DFT results

C4Cr4Y (I4/m, No. 87) by SevenNet-0 (machine-learned potential) → cell volume per atom 10.7 Å^3/atom
Cd2Al2Se3Te2 (P-3m1) by PET-MAD-S 1.6+D3(BJ) (machine-learned potential) → cell volume per atom 26.9 Å^3/atom